First-principles data

According to ωB97X-D3(BJ), gaseous WCl4(OH)⁺ (singlet, cation of: tetrachloro(hydroxo)tungsten) has a largest angle subtended at W by Cl and O of 179 degrees.
According to ωB97X-D3(BJ), gaseous WCl5(OMe2)⁻ (triplet, anion of: pentachloro(dimethyl ether)tungsten) has a largest angle subtended at W by Cl and O of 178 degrees.
At the ωB97X-D3(BJ) level, gaseous WOCl4⁺ (doublet, cation of: tetrachlorooxotungsten) shows a largest angle subtended at W by Cl and O of 105 degrees.